DFT results

When the (11-20) surface of MnCo [P-6m2] (8.5 Å film) is calculated with DFT (LDA) (remark: doubtful), the WF is 4.07 eV.
We ran SevenNet-l3i5 (machine-learned potential) on Ga substituting for Al (next to 4 P) in Al3P2As [P3m1] (1 in 12) and found that its substitution energy E_sub is 0.44 eV.
When a 2D form of ordered BiBr₀.₅Cl₂.₅ is calculated with LAK (remark: doubtful), the VBM depth below vacuum is 8.14 eV.
We ran DFT (PBE) on a (1 0 0)-oriented LaAu₂Si₂ surface [I4/mmm] (4.4 Å film) and found that its WF is 4.10 eV.
We ran PET-OMat-S (machine-learned potential) on a neutral S vacancy (site 3 of 4) in Cd2ZnS2Se [P3m1] (36-atom cell, from the pure elements) and found that its ΔE_f is 2.61 eV.
We ran DFT (PBEsol) on a (0 1 0)-oriented PbZnS₂ surface [Cm] (7.5 Å film) (remark: doubtful: the cells may differ in a second way, such as a distortion that only some of them made, so their differences needn't come from the stated change) and found that its VBM depth below vacuum is 5.30 eV.
We ran DFT (PBE) on a neutral v_{W} center in NbWSSe₃ [P3m1] (24-atom cell, from the pure elements) (remark: doubtful: it includes the strain energy of another functional's geometry) and found that its ΔE_f is 4.86 eV.
We ran DFT (PBEsol) on S substituting for P (next to 4 Al) in InAlPSb [P-4m2] (1 in 8) and found that its substitution energy E_sub is -0.10 eV.
We ran DFT (LDA) on a Pt_{Ir} center in A15 Ti₃Ir (1 in 8) (remark: doubtful: it includes the strain energy of another functional's geometry) and found that its substitution energy E_sub is -0.40 eV.
We ran DFT (LDA) on a (112̄0)-oriented ordered In₀.₅Ga₀.₅Sb surface [P3m1] (8.9 Å film) and found that its calculated E_g^dir is 1.088 eV. In experiments on bulk In0.5Ga0.5Sb (alloy, F-43m), the band gap is 0.34 eV.
When a (112̄0)-oriented B₂CS surface [R3m] (5.8 Å film) is calculated with DFT (PBEsol), the electron affinity (EA) is 4.20 eV.
We ran PBE+D3 on a neutral As_{Cd} center in SrCdZnAs₂ [P3m1] (45-atom cell) and found that its calculated largest gap near E_F is 0.266 eV and its calculated occupied-unoccupied gap is 0.000 eV.
We ran DFT (PBEsol) on GeScBiTe₄ [I4̄m2] and found that its E_form is -0.41 eV per atom.
When W2MoSi6 [C222] is calculated with DFT (r2SCAN) (remark: doubtful: it includes the strain energy of another functional's geometry), the E_form is -0.30 eV per atom.
We ran DFT (r2SCAN) on Cd3ZnS2Se2 [Pmm2] and found that its unit-cell edge length a is 4.130 Å, its b-axis length is 8.367 Å, its c-axis lattice parameter is 5.902 Å, its density ρ is 5.087 g/cm³, its ⟨d_NN⟩ is 2.486 Å and its Cd–neighbour distance averaged over the 4 closest atoms is 2.595 Å.
When SiGe₃N₄O₂ [P1] is calculated with DFT (PBEsol) (remark: doubtful), the hole effective mass m_h* harmonically averaged over directions is 2.495 m₀.
We ran DFT (r2SCAN) on a neutral v_{N} center (next to 1 Al and 3 In) in ordered In₀.₅Al₀.₅N [P3m1] (36-atom cell) and found that its calculated largest gap near E_F is 2.012 eV and its calculated occupied-unoccupied gap is 0.000 eV. In experiments on In0.5Al0.5N (alloy, wurtzite, P63mc), the optical gap is 2.56 eV (film, sputtered on sapphire, degenerate n-type 10^20-10^21 cm-3, Burstein-Moss shifted).
We ran Stillinger-Weber (force field) on Hg3Zn3Te2SSe3 [P31m] and found that its atomic volume is 26.5 A^3/atom.
When a C_{N} center (site 4 of 5) in Sc₂In₂GaN₅ [Cm] (1 in 15) is calculated with DFT (r2SCAN), the net spin magnetic moment per cell is 1 Bohr magnetons and the maximum spin magnetic moment on a single atom is 0.366 Bohr magnetons.
We ran DFT (r2SCAN) on a (0 1 0)-oriented Zr₃WRu₂Si₃ surface [Amm2] (11.9 Å film) (remark: doubtful: it includes the strain energy of another functional's geometry) and found that its surface energy per unit area is 2.63 J/m^2.
We ran r2SCAN+rVV10 on 1T-Sc₂CCl₂ and found that its atomic volume is 18.0 A^3/atom.
When a (112̄0)-oriented CaHfO₂F₂ surface [R3m] (7.4 Å film) is calculated with HSE06@PBE, the calculated E_g^dir is 5.707 eV.
We ran DFT (LDA) on a 2D form of boron monophosphide (BP) [Fmm2] (3 layers) and found that its cleavage energy E_cl is 0.10 J/m^2.
We ran HSEsol on a (0001)-oriented 4H-carbon surface (8.3 Å film, hydrogen-capped) and found that its calculated band gap is 3.42 eV. In experiments on C (diamond, Fd-3m), the band gap is 5.45 eV (undoped).
When a (112̄0)-oriented GaAlNP surface [P3m1] (3.5 Å film) is calculated with RPBE, the calculated band gap is 2.48 eV.
When the (100) surface of Pt2GeSi [Pmn21] (5.5 Å film) is calculated with DFT (PBEsol), the calculated band gap is 0.00 eV.
We ran DFT (LDA) on a (0 1 0)-oriented ordered Mg₀.₅Zn₀.₅O surface [Cm] (4.9 Å film) and found that its surface energy per unit area is 1.66 J/m^2.
We ran vdW-DF2 on RhCuAl₄ [I422] and found that its density of states within about 0.4 eV of the Fermi energy is 0.423 states/eV per atom.
When Sb substituting for Nb in 3R-NbS2 [R3m] (14.3% Sb) is calculated with r2SCAN+D3(BJ), the density of states within about 0.4 eV of the Fermi energy is 0.374 states/eV per atom.
We ran DFT (PBE) on tetragonal CsO2 [I4/mmm] and found that its E_form is -0.95 eV per atom. As measured, it has a formation enthalpy of -295 kJ/mol (CaC2 type).
When a neutral v_{Ga} center in monoclinic GaAlO₃ (30-atom cell, from the pure elements) is calculated with SevenNet-l3i5 (machine-learned potential), the ΔE_f is 9.44 eV.
When a neutral B interstitial in Nb [Im-3m] (32-atom cell) is calculated with rev-vdW-DF2, the density of states within about 0.4 eV of the Fermi energy is 1.191 states/eV per atom.